formula	symmetry	system	theory	remark	result
the gas-phase abstraction Ru(EtCp)2 + OH → Ru(cyclo[C(CHCH3)CHCHCHCH])(EtCp) + H2O	-	-	ωB97M-V//ωB97X-D3(BJ)	this method missed its lab check on activation energies	298 K activation enthalpy for the doublet channel measured from the separated-reactant asymptote -17.3 kJ/mol
amorphous SiO2 surface bearing 4.1 OH groups per nm²	-	RuO4 adsorbed on a full inhibitor layer of butylphosphonic acid (bound by BuPO3H2 + OH* → PC4H10O3* + H2O; 3.4 per nm²), supercell area of 1.45 nm²	transition-state theory on HSE06-D3(BJ)//r2SCAN+rVV10	not checked against measurements; one patch of a glass that a learned potential made; the slab has a lower form; with estimated vibrations	activation energy for molecular desorption from the Arrhenius equation at 250 °C 0.47 eV; log10 of the first-order rate constant for molecular desorption in s⁻¹ at 150 °C 9.7; log10 of the first-order rate constant for molecular desorption in s⁻¹ at 250 °C 10.8; log10 of the first-order rate constant for molecular desorption in s⁻¹ at 350 °C 11.5
ZrSiO4	I41/amd	C migration by the interstitial mechanism, path: the lowest for long-range travel along one line, charge +4	r2SCAN	a rival form or path lies close; not checked against measurements	migration energy Em at ΔV/V0 = -1.5% (hydrostatic) 2.175 eV; migration energy Em at ΔV/V0 = +1.5% (hydrostatic) 2.136 eV; activation energy for migration under -2% biaxial strain in the (001) plane 2.169 eV; activation energy for migration under +2% biaxial strain in the (001) plane 2.143 eV; lowest migration barrier over all orientations with uniaxial stress along [100] giving -1% strain 2.091 eV; lowest migration barrier over all orientations with uniaxial stress along [100] giving +1% strain 2.079 eV
Mo-site Ni in free-standing 2H-MoTe2 single layer	-	-	r2SCAN+rVV10+SOC	such values missed their lab check	ε(2+/+) − Ev -0.62 eV; Ec − ε(2+/+) 1.66 eV; absolute (+2/+1) transition level (vacuum level = 0) -5.57 eV; ε(+/0) − Ev 0.12 eV; Ec − ε(+/0) 0.92 eV; absolute (+1/0) transition level (vacuum level = 0) -4.83 eV
Si dangling bond (backed by two Si and one O) with As in place of the Si near the interface of HfO2/SiO2 on Si(001)	-	interface 1 (SiO2 on the upper Si(001) face), 0.6 Å into the Si	HISS	one site in one model; one charge is only metastable; the same calculation in HSE06 missed its lab check	Fermi energy relative to the Si VBM at which charge states 0 and -1 are equally stable 1.90 eV; Fermi energy relative to the Si VBM at which charge states 0 and -2 are equally stable 1.71 eV; Fermi energy relative to the Si VBM at which charge states -1 and -2 are equally stable 1.53 eV
clean Cu2O(111) surface	-	ordered monolayer of the carboxylic acid C12H24O2 (R-COOH → RCOO* + H*, R = undecyl, H* on a surface anion), packing density 3.23 molecules/nm², 1 per supercell	r2SCAN+rVV10 on rev-vdW-DF2 geometries	this kind of calculation missed its lab check; such changes were mostly too negative; a non-stoichiometric surface may be more stable; protons moved, so the layer isn't quite the equation's product; includes a rearrangement of the surface	work function shift relative to the uncoated surface, from the vacuum potential step in the absence of band bending -1.41 eV
zinc-blende InP	F-43m	I on P's site, charge +2	r2SCAN	-	iodine–indium distance for the 4 closest indium neighbors 3.05 Å; force constant k of the I–In stretch (4 nearest In atoms) 1.4 eV/Å²
an N dangling bond (backed by two Si) near the interface of Si4O5N2 on Si(001)	-	4.6 Å into the amorphous Si4O5N2 from interface 2, total charge 0, reaction: N• + H2 → N-H + H	LC-ωPBE	one path at one site in one model; not checked against measurements	energy of the transition state relative to the final state 0.97 eV
ion-pair production in the gas phase (e + SiFI2 → SiI2⁺ + F⁻ + e)	-	-	CCSD(T)//ωB97X-D3(BJ)	not checked against measurements	thermochemical threshold at 0 K 10.02 eV
gas-phase reaction Al(CH3CH2CH2CH2)(CH3)2 → Al(C2H5)(CH3)2 + C2H4	-	-	optB88-vdW//PBE0-D3(BJ)	not checked against measurements	ΔHr(T = 298 K) 97.2 kJ/mol
beta-Si3N4	P63/m	Hf on Si's site, charge 0	r2SCAN	-	average net Bader charge of 4 nitrogen atoms at a distance of 2.0 Å from the defect centre -2.12 e; Bader atomic charge at a single N site (distance to defect centre: 2.8 Å) -2.31 e; average net Bader charge of 3 silicon atoms at a distance of 3.0 Å from the defect centre 3.09 e; average net Bader charge of 2 silicon atoms at a distance of 3.1 Å from the defect centre 3.09 e; average net Bader charge of 3 silicon atoms at a distance of 3.2 Å from the defect centre 3.09 e; Bader atomic charge at a single N site (distance to defect centre: 3.2 Å) -2.31 e
F-doped silicon oxide (SiOF) with 7 at.% F (amorphous Si36F8O68 model)	-	one H2 molecule, at the migration bottleneck of one glass model, inside a ring with 8 Si and 8 O members, centred 2.4 Å from the nearest atom before gas insertion, tightest contact 2.51 Å from guest H to host O	r2SCAN on r2SCAN+rVV10 geometries	not checked against measurements; the glass is a bond-switching model	percolation barrier for permeation through the glass, measured from the free gas 0.20 eV; Ea for diffusion (highest transition state on the easiest route through the glass vs. the most stable site) 0.23 eV